DFT results

## Ru(C6H6)(chd) adsorbed on Ru(0001) precovered with 3.8 CO per nm², 1.59 nm² cell, chd: 1,3-cyclohexadiene
rev-vdW-DF2 results
nearest surface Ru distance from adsorbate C: 2.23 Å
maximum Ru-C bond length within the adsorbate: 2.32 Å
maximum C-C bond length within the adsorbate: 1.54 Å